First-principles data

Calculations on P-3m1 PtSe2(0001) on P-3m1 BaMg2P2(0001) with r2SCAN+rVV10 (remark: this method failed a lab check: work of separation) yield a work of separation of 0.531 J/m².
Calculations on Pt(111) on top of MgTiO3(0001) with r2SCAN+rVV10 (remark: this method failed a lab check: a work of adhesion's change between two substrates) yield a work of separation of 0.920 J/m², a work of adhesion (at most twice the metal's surface energy) of 0.919 J/m² and a contact angle of 124 degrees.
With r2SCAN+rVV10, we obtain for the rhombohedral InSe(0001)/hexagonal MoTe2(0001) interface a work of separation of 0.243 J/m², a shortest distance across of 3.73 Å and an interface dipole of 0.101 eV.
With r2SCAN+rVV10, we obtain for the cubic HfB12(110)/face-centered cubic Al(111) interface, coincidence cell 2 a work of separation of 2.54 J/m², a shortest distance across of 2.17 Å and a contact potential of 0.366 eV.
With r2SCAN+rVV10, we obtain for the body-centered cubic Na(110)/orthorhombic Nb2B3(111) interface a work of separation of 1.31 J/m², a shortest distance across of 2.62 Å and a contact potential of -1.36 eV.
With r2SCAN+rVV10, we obtain for the orthorhombic ZrPtGe(101)/hexagonal Hf(10-10) interface a work of separation of 4.07 J/m², a shortest distance across of 2.51 Å and a contact potential of 0.625 eV.
With r2SCAN+rVV10, we obtain for the hexagonal SrIn2P2(0001)/trigonal BaMg2As2(0001) interface a work of separation of 1.13 J/m², a shortest distance across of 2.69 Å and an interface dipole of 1.13 eV.
Calculations on the face-centered cubic Au(111)/oP10-CrB4(001) interface with r2SCAN+rVV10 yield a work of separation of 2.96 J/m², a shortest distance across of 2.19 Å and a contact potential of 0.319 eV.
Calculations on I4/mmm BaO2(001) on I-42d MgGeAs2(001) with r2SCAN+rVV10 yield a work of separation of 0.960 J/m², a shortest distance across of 1.77 Å and an interface dipole of -0.557 eV.
Calculations on the cubic GaP(110)/cubic ThO2(110) interface, coincidence cell 4 with r2SCAN+rVV10 yield a work of separation of 0.620 J/m², a shortest distance across of 1.83 Å and an interface dipole of 2.09 eV.
With r2SCAN+rVV10, we obtain for the cubic Ir(100)/cubic TiC(100) interface a work of separation of 4.03 J/m², a shortest distance across of 2.10 Å and a contact potential of 1.12 eV.
Calculations on C2/m Hf2Te(001) on Fm-3m Cu(110), fit 4 with r2SCAN+rVV10 yield a work of separation of 2.05 J/m², a shortest distance across of 2.48 Å and a contact potential of -1.15 eV.